MS2 run on LiSnBr3 in Cmc21, sheet, 2 layers finished: CBM depth below vacuum = 3.5 eV
HSE12+SOC run on ordered ZnSe0.4Te0.6 in Imm2, (100) facet, 6.3-Å-thick slab finished: CBM depth below vacuum = 3.2 eV
r²SCAN run on Ba2SeH2 in P-3m1, (10-11) facet, 6.9-Å-thick slab finished: CBM depth below vacuum = 1.3 eV
WC run on ordered Ge0.4Si0.6 in C2/c, (001) facet, H-passivated thin film, t = 9.3 Å finished: CBM depth below vacuum = 3.4 eV
GGA-PBEsol run on YScCSe in P63mc, (11-20) surface, 7.2 Å film finished: CBM depth below vacuum = 2.9 eV
HISS run on ordered PbSe0.4Te0.6 in R-3m, (11-20) facet, 8.9-Å-thick slab finished: CBM depth below vacuum = 3.6 eV
EV93 run on Sc4GeO8 in C2/m, (110) surface, 8.9 Å film finished: CBM depth below vacuum = 1.8 eV
r2SCAN+SOC run on GaB2P3 in Imm2, (100) facet, 8.4-Å-thick slab finished: CBM depth below vacuum = 4.8 eV
r²SCAN run on NaRuBi2O6 in P21/c, (001) surface, 4.0 Å film (remark: not the ground state) finished: CBM depth below vacuum = 3.8 eV
HSE run on LiBaBi in P4/nmm, (100) surface, 14.9 Å film finished: CBM depth below vacuum = 1.9 eV
r2SCAN+D3(BJ) run on InAl2B2As5 in R3m, (11-20) facet, 3.8-Å-thick slab finished: CBM depth below vacuum = 3.9 eV
LDA run on BaHOBr in Pnma, (010) facet, 8.6-Å-thick slab finished: CBM depth below vacuum = 2.4 eV
LDA run on SrCuBi intermetallic in P63/mmc, (11-20) facet, 9.2-Å-thick slab finished: CBM depth below vacuum = 3.5 eV
HSE12 run on Mg2Cd3SeTe4 in R3m, (11-20) surface, 4.5 Å film finished: CBM depth below vacuum = 3.0 eV
HSE06+D3 run on PtSSe in C2/m, sheet, 2 layers finished: CBM depth below vacuum = 4.4 eV
GGA-PBEsol run on AlBNP in P3m1, (11-20) facet, 9.5-Å-thick slab finished: CBM depth below vacuum = 3.5 eV